Calculated properties

At the r2SCAN+D3(BJ)-ATM+SOC level, the (110) surface of Y2ZnAl (Fm-3m) (12.6 Å film) shows a surface energy of 1.36 J/m2.

According to HSE, Pb(Ti) (6-fold site) in hexagonal Ti4AlN3 (No. 194) (12.5% Pb) has a calculated gap between filled and empty levels of 0.000 eV.

At the GGA-PBEsol level, monoclinic Rh6CoPt2 (No. 12) shows a net magnetic moment of 0.29 μB/atom.

At the HISS+SOC level, a two-dimensional structure of monoclinic ZrTeS4 (No. 10) (3 layers) shows an electron affinity of 4.73 eV.

According to HSE, Ru(Al)^{0} (11-fold site) in tetragonal TiRuAl5 (No. 123) (28-atom cell, from the pure elements) (remark: doubtful: it includes the strain energy of another functional's geometry) has a formation energy of 0.60 eV.

At the PET-OMat-S (machine-learned potential) level, a neutral La interstitial in La3Te2S (P-3m1) (24-atom cell, from the pure elements) shows a formation energy of 3.82 eV.

According to GGA-PBEsol, a (110)-oriented surface of tetragonal Ag5Al4 (No. 139) (12.3 Å film) has a work function of 4.50 eV.

At the r2SCAN+SOC level, a (11-20)-oriented surface of hexagonal MgHf4InN2 (No. 187) (8.0 Å film) shows a work function of 3.39 eV.